DFT results

wurtzite ZnO (space group P63mc), interstitial F by DFT-r2SCAN → net atomic charge of F from Bader analysis, defect charge state -1 -0.81 e
F substituting for N in a TiN(001)/monoclinic HfO2(010)/TiN(001) stack carrying 3.7 extra O atoms per nm², site in the electrode's interface layer (interface 1), CN(Ti) = 5, 9.4×10¹³ cm⁻² by DFT-HSE06 (remark: one site in one model) → Bader partial charge of F -0.88 e